First-principles data

Q: What does PET-OMat-S (machine-learned potential) give for GeBiSbSe4 in Cm, no. 8 (remark: doubtful: it includes the strain energy of another functional's geometry)?
A: The energy measured from that of the Pm ordering with an unlike-pair fraction of 67% is 0.289 meV atom⁻¹.

Task: estimate the rMS-RPBEl result for Ga2InNAsP in Cm, no. 8 (remark: doubtful: it includes the strain energy of another functional's geometry).
Answer: energy measured from that of the Pm ordering with an unlike-pair fraction of 67% 5.025 meV atom⁻¹